Computed values

Crystal & Symmetry & System & Method & Specific surface energy [J/m²] \\
\hline
Ti12SnSb3 & Pmmm & (212) surface & r2SCAN & 1.59 \\